{"formula": "IrNb₂Si₂(1 0 0) surface", "sg": "P4/mbm", "case": "6.1 Å thick film", "xc": "PET-OMat-S (machine-learned potential)", "surface energy γ [J/m²]": 2.18}
{"formula": "AgPd₂Sb(1 1 0) surface", "sg": "Fm3̄m", "case": "6.8 Å thick film", "xc": "DFT (LDA)", "remark": "doubtful: it includes the strain energy of another functional's geometry", "surface energy γ [J/m²]": 1.14}
{"formula": "HgCdMg₂Se₄(0 1 0) surface", "sg": "Cm", "case": "8.6 Å thick film", "xc": "DFT-HSE06", "surface energy γ [J/m²]": 0.35}
{"formula": "AuBa₃(112̄0) surface", "sg": "R3̄m", "case": "11.5 Å thick film", "xc": "DFT-PBEsol", "surface energy γ [J/m²]": 0.45}
{"formula": "FeSb₂O₆(1 0 0) surface", "sg": "P4₂/mnm", "case": "4.7 Å thick film", "xc": "DFT (LDA)", "remark": "doubtful: it includes the strain energy of another functional's geometry", "surface energy γ [J/m²]": 1.29}
{"formula": "AlMo(1 0 0) surface", "sg": "P4/nmm", "case": "8.0 Å thick film", "xc": "HSEsol", "remark": "doubtful: it includes the strain energy of another functional's geometry", "surface energy γ [J/m²]": 2.99}
{"formula": "L10 AuCu", "sg": "P4/mmm", "case": "(101) surface, 15.5 Å film", "xc": "DFT-HSE06", "remark": "doubtful: it includes the strain energy of another functional's geometry", "surface energy γ [J/m²]": 1.04}
{"formula": "PdCoGe₂Si₂(112̄0) surface", "sg": "R3m", "case": "4.0 Å thick film", "xc": "MACE-MPA-0 (machine-learned potential)", "surface energy γ [J/m²]": 0.91}
{"formula": "Hf3PdNi2Al3", "sg": "P-62m", "case": "(10-10) surface, 18.0 Å film", "xc": "HSE12", "remark": "doubtful: it includes the strain energy of another functional's geometry", "surface energy γ [J/m²]": 2.40}
{"formula": "Bi₂CaO₄(0 1 0) surface", "sg": "Fdd2", "case": "8.9 Å thick film", "xc": "HSE12s", "remark": "doubtful: it includes the strain energy of another functional's geometry", "surface energy γ [J/m²]": 0.31}
{"formula": "Ba2Cu2Cd2S5", "sg": "C2/m", "case": "(100) surface, 6.6 Å film", "xc": "DFT-PBEsol", "surface energy γ [J/m²]": 0.52}
{"formula": "ScKSe₂(112̄0) surface", "sg": "R3m", "case": "17.7 Å thick film", "xc": "PET-MAD-S 1.6 (machine-learned potential)", "surface energy γ [J/m²]": 0.55}